Calculated properties

## MgCdSe2 (space group P-4m2, tetragonal)
r2SCAN+rVV10 results
hydrostatic charge constant (d_h): 0.0 pC/N
largest shear piezoelectric strain constant: 10.7 pC/N
maximum thickness-shear electromechanical coupling coefficient k²: 3.3 %
clamped piezoelectric film sensing FoM: 3.7 GV/m